Relaxed structures from a DFT study of these cases:
- bulk wurtzite Zn0.67Mg0.33O; ordered alloy with zigzag chains of the rarer cation, stress-free
- bulk NiAs-type WN; stress-free
- a shorted capacitor of wurtzite Zn0.67Mg0.33O (0001) between W-ended WN(0001) electrodes; 8 cation planes thick, ordered alloy with zigzag chains of the rarer cation, NiAs-type WN strained to fit the film, single domain

They can include metastable forms, forms that only their symmetry keeps from distorting, and reference structures, such as a clean host or a free molecule. Many lattices were held, and may come from another functional. Learned potentials proposed many of the starting structures, and made any amorphous part.

A periodic stack of film and electrode (8 Mg, 16 N, 24 O, 20 W and 16 Zn atoms), relaxed in r2SCAN+rVV10 with its third lattice vector free:
84
Lattice="5.6074 0 0 -2.8037 4.8578 0 -0.0239 1.0054 35.2271" pbc="T T T"
Mg 5.482 0.116 0.025
Zn 2.506 1.725 -0.001
O 0.013 3.261 1.841
O 2.82 4.83 1.932
O 2.772 1.594 1.987
Zn 4.661 1.637 2.523
Zn 1.849 3.224 2.595
Mg -0.926 4.821 2.573
O 4.682 1.608 4.5
O -0.95 4.836 4.531
O 1.867 3.244 4.55
Zn 2.807 1.605 5.134
Zn -0.008 3.222 5.166
Mg 2.798 4.859 5.161
O 2.82 1.607 7.118
O 0.012 3.242 7.133
O 2.835 4.862 7.127
Zn 4.689 1.62 7.745
Zn 1.889 3.235 7.726
Mg -0.909 4.853 7.749
O 4.689 1.635 9.729
O 1.875 3.263 9.713
O -0.932 4.864 9.721
Zn 2.808 1.64 10.301
Mg 2.809 4.872 10.315
Zn 0.016 3.253 10.35
O 2.805 1.637 12.292
O 2.822 4.874 12.281
O 0.015 3.269 12.363
Zn 4.666 1.614 12.879
Zn 1.918 3.26 12.92
Mg -0.938 4.902 12.896
O 4.674 1.604 14.885
O 1.903 3.241 14.938
O -0.965 4.861 14.874
Zn 0.005 3.243 15.167
Zn 2.817 1.579 15.58
Mg 2.801 4.882 15.592
O 2.822 1.492 17.501
O 2.742 4.892 17.51
Mg 2.8 3.186 18.445
Zn 1.063 1.22 18.627
Zn 4.045 0.596 18.745
O -1.434 3.848 19.721
W 1.332 2.267 21.016
W -0.048 4.703 21.027
W 2.677 4.723 21.028
W 4.159 2.247 21.061
N 2.732 1.466 22.375
N -1.464 3.893 22.439
N 1.327 3.898 22.436
N -0.056 1.454 22.476
W 4.085 2.249 23.928
W 1.396 2.277 23.928
W 2.731 4.648 23.913
W -0.079 4.757 23.925
N -0.077 3.075 25.268
N 2.732 3.064 25.445
N -1.468 5.508 25.364
N 1.322 5.502 25.374
W 1.238 2.274 26.819
W 4.223 2.274 26.822
W -0.072 4.612 26.815
W 2.737 4.762 26.801
N 2.725 1.458 28.193
N -0.08 1.455 28.347
N -1.472 3.885 28.279
N 1.341 3.882 28.27
W 1.35 2.238 29.722
W 4.063 2.253 29.728
W 2.735 4.666 29.692
W -0.05 4.753 29.711
N -0.082 3.07 31.247
N -1.479 5.529 31.227
N 1.333 5.537 31.224
N 2.745 3.041 31.297
W -0.085 4.682 32.545
W 2.729 4.671 32.527
W 1.343 2.314 32.711
W 4.149 2.313 32.729
O 1.321 5.348 33.898
O -1.513 5.392 33.945
O 4.336 2.697 34.848
Zn 0.308 3.77 35.171
